CuYMg4 (space group Cmmm), Al replacing Mg (site 6 of 6), substituted fraction x = 1/32 / PBEsol / energy of substitution: -0.1 eV
ZrTe, Cl substituting for Te in a sheet, 1 in 18 / r²SCAN (remark: doubtful) / energy of substitution: 0.1 eV
melilite-type strontium magnesium disilicate, La replacing Sr, substituted fraction x = 1/8 / r²SCAN / energy of substitution: 1.5 eV
Al7P2As3Sb2 (space group R3m), C replacing P (site 2 of 2), substituted fraction x = 1/8 / r²SCAN / energy of substitution: 2.4 eV
Zr2Ta2WC5 (space group C2/m), B substituting for C (next to 3 Ta and 3 Zr), 1 in 15 / r²SCAN / energy of substitution: 0.6 eV
TlSe-type GaInSe2 (space group I4/mcm), Cd replacing Ga, substituted fraction x = 1/8 / AM05 (remark: doubtful: it includes the strain energy of another functional's geometry) / energy of substitution: 0.7 eV
IrTiLiSi (space group F-43m), Ca replacing Li, substituted fraction x = 1/16 / r²SCAN / energy of substitution: 3.1 eV
Cd5ZnS5Se (space group R3), Te substituting for S (site 3 of 3), 1 in 10 / MACE-MPA-0 (machine-learned potential) / energy of substitution: 0.7 eV
LaIrSiN (space group P4/nmm), O substituting for N, 1 in 8 / PBEsol / energy of substitution: -2.5 eV
Ti4SiN2 (space group Cmcm), O replacing N, substituted fraction x = 1/12 / PBEsol / energy of substitution: -1.3 eV
AlGa7P2As6 (space group R3m), Fe replacing Ga (site 6 of 7), substituted fraction x = 1/21 / SevenNet-0+D3(BJ) (machine-learned potential) / energy of substitution: 1.2 eV
Zn2HgCdTe4 (space group P-4m2), Ga replacing Hg, substituted fraction x = 1/4 / PBEsol / energy of substitution: 0.4 eV
SbSI (space group C2/m), Br substituting for I, 1 in 12 / OFR2 (remark: doubtful: it includes the strain energy of another functional's geometry) / energy of substitution: -0.3 eV
CuPt2Y (space group P4/mmm), Ni replacing Pt, substituted fraction x = 1/16 / SevenNet-l3i5 (machine-learned potential) / energy of substitution: 1.2 eV
Cr3Hf (space group C2/m), Ti replacing Hf (16-fold site), substituted fraction x = 1/9 / r2SCAN+SOC (remark: doubtful: it includes the strain energy of another functional's geometry) / energy of substitution: 0.0 eV
Ir7Sc4Ge6 (space group Im-3m), Ti replacing Sc, substituted fraction x = 1/8 / HSE06 / energy of substitution: 1.3 eV
ScYLi2Se4 (space group P2/m), Hf replacing Sc, substituted fraction x = 1/4 / PET-OMat-S+D3(BJ) (machine-learned potential) / energy of substitution: 1.2 eV
monoclinic barium orthotitanate, Rh replacing Ti, substituted fraction x = 1/4 / PBEsol / energy of substitution: 9.0 eV
BiIn2Mg (space group P4/mmm), Cd replacing In, substituted fraction x = 1/16 / r²SCAN / energy of substitution: 0.1 eV
CaSb (space group P-62m), Cd replacing Sb (site 2 of 2), substituted fraction x = 1/18 / r2SCAN+D3(BJ) (remark: doubtful) / energy of substitution: 1.2 eV
Hf5Te4 (space group I4/m), S replacing Te, substituted fraction x = 1/12 / PET-MAD-S 1.6 (machine-learned potential) / energy of substitution: -0.9 eV
BaAl2Ge2 (space group I4/mmm), Si substituting for Ge, 1 in 10 / r²SCAN (remark: doubtful: it includes the strain energy of another functional's geometry) / energy of substitution: 0.3 eV
LuB2C (space group Pbam), Ge replacing C, substituted fraction x = 1/8 / HSE06 (remark: doubtful: it includes the strain energy of another functional's geometry) / energy of substitution: 3.8 eV
TaLaN2O (space group Fmm2), Si replacing N (6-fold site), substituted fraction x = 1/16 / HSE06 (remark: doubtful: it includes the strain energy of another functional's geometry) / energy of substitution: 6.5 eV
ScSbSe2Te (space group P1), Pb replacing Sb (next to 6 Se), substituted fraction x = 1/6 / rVV10 / energy of substitution: -0.2 eV
ZnHf4GeC2 (space group P-6m2), Sc replacing Hf (site 2 of 2), substituted fraction x = 1/16 / PBEsol / energy of substitution: 0.3 eV
Sn2CuAu (space group P3m1), As replacing Sn (site 4 of 8), substituted fraction x = 1/24 / HSE06 (remark: doubtful: it includes the strain energy of another functional's geometry) / energy of substitution: 0.6 eV
Ba6IrPt2 (space group R-3), Y substituting for Ba, 1 in 24 / PET-OMat-S (machine-learned potential) / energy of substitution: -0.3 eV
Pd3Cu3In2 (space group Pmmm), Cd substituting for Pd (site 2 of 3), 1 in 12 / SevenNet-l3i5 (machine-learned potential) / energy of substitution: 1.1 eV
rhombohedral bismuth selenide (space group R-3m), Hf replacing Bi, substituted fraction x = 1/14 / SevenNet-l3i5 (machine-learned potential) (remark: doubtful: it includes the strain energy of another functional's geometry) / energy of substitution: -2.2 eV
Cu3Au-type SnPt3, Al replacing Sn, substituted fraction x = 1/8 / r2SCAN+SOC / energy of substitution: -1.4 eV
Mg2BiPO6 (space group Cmcm), Se substituting for O (4-fold site), 1 in 24 / HSE06 / energy of substitution: 4.5 eV